Computed values

r²SCAN run on cubic InP (F-43m), S–H defect pair (S_{P}–H_{i}), charge 0, C3v symmetry, local vibrational mode: the highest of 4 found about its light atoms, mainly a stretch of In-H (remark: the structure may be metastable in r2SCAN; rough, as the stretch pulls hard on its neighbours) finished: change in harmonic wavenumber upon deuteration at the defect's H site = -387.7 cm^-1, harmonic isotopic frequency ratio ω_H/ωD (D substituted for the H atom of the defect) = 1.409
rev-vdW-DF2//r²SCAN+rVV10 run on chlorinated (-111) facet of m-HfO2 carrying 9.2 Cl per square nanometre, ligand transfer Cl* + Htfac → tfac* + HCl (tfac = trifluoroacetylacetonate), which hands tfac to a top Hf atom (originally bonded to 4 O and 3 Cl), cell area 1.31 nm² (remark: r2SCAN+rVV10 missed its lab check on barriers; a far lower form of the product probably exists; a higher saddle may lie on the way; a lower path may exist; includes the strain of a crowded layer) finished: backward barrier from the adsorbed product state = 0.67 eV
HSE06 run on zinc-blende InAs, Pb at the In position, in the q = +1 charge state finished: direction-independent on-site spring constant k of lead = 9.0 eV/Å²
HSE06 run on InGaZnO4 (P2/m), N on O's site next to a vacancy of In, Ga and Zn ordered in rows, charge -1, spin 1/2, on the In site with 6 O at a mean 2.19 Å and the O site with 1 Ga and 3 In at a mean 2.15 Å, about C1 symmetry, nucleus: In with 5 O at 2.03 to 2.18 Å, 3.34 Å from the atom with the most spin (remark: this charge is never the stable one; the isotropic part lacks core polarization) finished: smallest-magnitude principal value of the ¹¹⁵In hyperfine tensor = -4.02 MHz, A(¹¹⁵In) principal value (second largest in magnitude) = -7.32 MHz, ¹¹⁵In hyperfine A-tensor eigenvalue with the largest absolute value = -7.42 MHz
rev-vdW-DF2 run on atomic H adsorbed on Si-terminated CoSi2(111) precovered with 2.7 (Cp) per nm², 1.49 nm² cell (remark: this method missed its lab check on clean surfaces; the search may have missed a lower arrangement of the layer) finished: ΔE_form, H2(g) reference = -0.36 eV
r²SCAN ΔSCF on r²SCAN+rVV10 geometries run on clean α-Al2O3(0001) surface, Al atom (bonded to 3 N, and to 3 O of the surface) of intact adsorbed Al(NMe2)3, surface coverage 0.73 nm⁻² (remark: not checked against measurements; partly dissociated, with a bond stretched by over 18%) finished: core-level Al 2p3/2 binding-energy shift (relative to Al bonded to 3 N in gaseous Al(NMe2)3) = 1.13 eV, initial-state part of the Al 2p3/2 shift (relative to Al bonded to 3 N in gaseous Al(NMe2)3) = 2.18 eV, final-state (screening) part of the Al 2p3/2 shift (relative to Al bonded to 3 N in gaseous Al(NMe2)3) = -1.05 eV
ωB97M-V//ωB97X-D3(BJ) run on gas-phase oxidative addition Mo(EtCp)2 + CH3OH → MoH(CH3O)(EtCp)2 (remark: this method missed its lab check on transition metals' reaction enthalpies) finished: ΔH of reaction at 298 K = -98.9 kJ/mol, Gibbs free energy of reaction at 100 °C and 1 bar = -19.2 kJ/mol, Gibbs free energy of reaction at 200 °C and 1 bar = 1.8 kJ/mol, Gibbs free energy of reaction at 300 °C and 1 bar = 22.5 kJ/mol, Gibbs free energy of reaction at 400 °C and 1 bar = 43.0 kJ/mol
G0W0@ωB97X-D3(BJ)//ωB97X-D3(BJ) run on gaseous SnMe(NMe2)3, name: tris(dimethylamido)(methyl)tin (remark: not checked against measurements) finished: EB of occupied level 14 (numbered from the HOMO, degenerate levels grouped) = 16.8 eV, EB of occupied level 15 (numbered from the HOMO, degenerate levels grouped) = 19.7 eV, EB of occupied level 16 (numbered from the HOMO, degenerate levels grouped) = 20.2 eV, EB of occupied level 17 (numbered from the HOMO, degenerate levels grouped) = 22.5 eV, EB of occupied level 18 (numbered from the HOMO, degenerate levels grouped) = 27.0 eV
RPBE//rev-vdW-DF2 run on the reaction Ir(cod)(Cp)* + O* → Ir(cyclo[CCH2CH2CHCHCH2CH2CH])(Cp)* + OH* on Ir(100), cod: 1,5-cyclooctadiene (remark: a lower path, on which other bonds change too, may exist; a much lower path may exist) finished: energy barrier measured from the isolated adsorbed reactants = 1.99 eV
r²SCAN-D4/SMD//B3LYP-D4 run on the aqueous cleavage of the Si-Si bond of SiH3-SiH3 (a cluster model of silicon) by F⁻, 1 further explicit water, etchant at 1 mol/L, associative path (remark: this method missed its lab check; in ωB97M-V/SMD it lies below a neighboring minimum, so is no barrier from that side; with so few waters the separated reactants lie too high, so the etchant seems too reactive) finished: ΔG‡(TS1) vs. separated reactants (Si–F formation, 25 °C) = 18.2 kJ/mol
ωB97X-D3(BJ) run on gas-phase protonolysis TS for HfCl2F2 + HF → HfClF3 + HCl, on the S = 0 spin surface finished: magnitude of the imaginary wavenumber = 456 cm^-1, Hirshfeld partial charge summed over the first reactant's atoms = 0.04 e
HSE06 on r²SCAN geometries run on amorphous In2O3, In atom (neighbours O at 2.07, 2.08, 2.12, 2.17 and 2.21 Å; nearest metal In at 3.12 Å; 2.23 Å from the defect) at an O vacancy (charge +2; the missing O was bonded to 3 In; nearest metals In at 2.0 Å, In at 2.1 Å, In at 2.2 Å, In at 3.4 Å and In at 3.6 Å) (remark: such values missed their lab check, which had only other elements; a learned potential made the glass) finished: nuclear quadrupole interaction constant C_Q(¹¹⁵In) = -155 MHz, η (EFG) = 0.18
rev-vdW-DF2 on r²SCAN+rVV10 geometries run on amorphous Si2N2O, reaction Si-N + H2S → Si-SH + H-N of one molecule with one Si-N bond, at one 1.73 Å bond picked as typical, with the attacked Si bonded to 1 O and 3 N, and the leaving N to 3 Si at angles of 108° and 111° to the bond (remark: the same calculation in r2SCAN+rVV10 missed its lab check on reaction energies; a learned potential made the glass; the attacked bond doesn't fully break) finished: reaction energy ΔE referenced to the isolated molecule and the bare glass, negative if favorable = 3.42 eV
r²SCAN ΔSCF on r²SCAN+rVV10 geometries run on bare (110)-oriented tantalum surface, C atom (in C8H13Pt; bonded to 3 H and Pt, and to 2 Ta of the surface) of reacted Pt(MeCp)Me3 (split into C8H13Pt (on Ta) and CH3 (on Ta)), surface coverage 0.81 nm⁻² (remark: not checked against measurements; other products may be lower) finished: C 1s binding energy plus the adsorbate-free surface's work function, minus the 1s binding energy of C bonded to 3 H and Pt in gas-phase Pt(MeCp)Me3 = -0.39 eV, initial-state part of the C 1s shift (relative to C bonded to 3 H and Pt in gaseous Pt(MeCp)Me3, after adding the adsorbate-free surface's work function) = 2.41 eV, final-state (screening) part of the C 1s shift (relative to C bonded to 3 H and Pt in gaseous Pt(MeCp)Me3, after adding the adsorbate-free surface's work function) = -2.80 eV
r²SCAN+rVV10 run on H-terminated Si(110) (one H per top Si atom) with 2.4 H per nm² replaced by I, cell area 1.25 nm² (remark: this method missed its lab check on level shifts) finished: highest occupied energy level in the top half of the slab with respect to vacuum = -5.23 eV, E_LUMO − E_vac for the upper half of the slab = -4.00 eV
DD-PBE0 on HSE06 geometries run on 2H-AlN, Mg–Zn defect pair (Mg_{Al}–Zn_{Al}), charge 0, spin 1, about Cs symmetry, nucleus: Al with 4 N at 1.88 to 1.93 Å, 4.94 Å from the atom with the most spin (remark: the isotropic part lacks core polarization) finished: ²⁷Al Fermi contact coupling A_iso = -10.0 MHz, ²⁷Al anisotropic hyperfine constant b (A∥ = a + 2b) = 0.66 MHz
rev-vdW-DF2 run on Si/Ti-terminated Ti5Si3(0001) with one Ti atom 3.8 Å below the surface replaced by Pt finished: vertical position of Pt above the clean surface's outermost atoms = -3.80 Å, displacement Δr of Pt from its nominal lattice site = 0.05 Å, d_min(Pt–Si) = 2.57 Å, d_min(Pt–Ti) = 2.63 Å, net Bader charge of Pt = -1.44 e, greatest distance moved by a host atom = 0.06 Å
RPBE//r²SCAN+rVV10 run on α-cristobalite SiO2(101) with 4.9 NH2 per 100 Å², etch step (*O)3Si(OH) + H2O(g) → (*O)2Si(OH)2 + *OH (H2O breaking the Si-O back bond, with a neighbouring group of the surface as the proton's relay), in-plane cell area of 1.63 nm² (remark: not checked against measurements; the surface is metastable, as it has a lower form) finished: energy of adsorption before reaction (negative = favourable) = -0.25 eV, energy of the product state with respect to the non-interacting reactants = 0.48 eV, product energy relative to the separated reactants at the best site found = 0.39 eV
RPBE//rev-vdW-DF2 run on Mo(C6H6)(CO)3(a) → Mo(C6H6)(CO)2(a) + CO(a) on hydrogen-precovered molybdenum (110) at 11.4 H nm⁻², A = 1.75 nm² (remark: the barrier may be too high, as the path starts above the reactants' lowest state; only an estimate, as no saddle converged) finished: barrier height from the adsorbed reactant to the transition state = 0.87 eV, Ea,app (from the gas-phase reactant) = -0.89 eV, ΔETS relative to the clean surface (gas-phase reference for both) = 1.24 eV
RPBE run on Cl at the (11-23)[1-100] symmetric tilt boundary in hexagonal close-packed Ru, segregant areal density 1.21 nm^-2 (remark: the same calculation in r2SCAN missed its lab check) finished: ΔE_seg of the lowest-energy segregation site vs. the most stable bulk Ru site (negative = favourable) = -2.00 eV
LDA run on polar orthorhombic HfO2 (space group 29) with cation-site Gd at 6.25% and compensating O vacancies on 1.56% of the O sublattice, biaxially strained (0%) (111) film, single Hf30Gd2O63 SQS, coherent polarization reversal, O-crossing path through Pbcm (cation planes traversed) (remark: not checked against measurements) finished: ferroelectric switching barrier = 159.4 meV per formula unit, reaction energy of polarization switching, E_final − E_initial, without dopant rearrangement = 3.3 meV per formula unit, spontaneous polarisation along c, taken as half the switched charge = 66.8 μC cm⁻²
r²SCAN run on interstitial Cl in amorphous In-Ga-Zn oxide (In:Ga:Zn = 2:3:1), mean over sites (remark: a learned potential made the glass; not checked against measurements; a lower hop is often missed; one hop doesn't show how mobile it is) finished: lowest Cl hopping barrier, q = -1 = 1.13 eV
binary-encounter-Bethe (BEB) theory on Hartree-Fock orbitals with an ωB97M-V threshold run on gaseous Al(acac), name: (acetylacetonato)aluminium (remark: this method missed its lab check) finished: peak total electron-impact ionisation cross-section = 16.5 Å²
r²SCAN with semicore states run on amorphous 3:2:1 indium-gallium-zinc oxide, O atom (bonded to 2 Ga and 1 Zn at 1.83 to 1.96 Å), quenched structure 5, no defects (remark: such values missed their lab check; a learned potential made the glass) finished: ¹⁷O quadrupole coupling constant (C_Q) = 4.10 MHz